Computed values

[GGA-PBE] MoAl2 [I41/amd], at 6 GPa: calculated VBM–CBM gap = 0.00 eV; vs experiment: MoAl2 (phase not stated) at ambient pressure: band gap = 0 eV (metallic, no gap)
[Tersoff (force field)] orthorhombic tridymite (silica) [C2221], +2% biaxial strain in the (001) plane: energy difference ΔE with respect to the unstrained lattice = 5.524 meV/atom, direction-averaged in-plane stress σip (positive for tension) = 2.817 GPa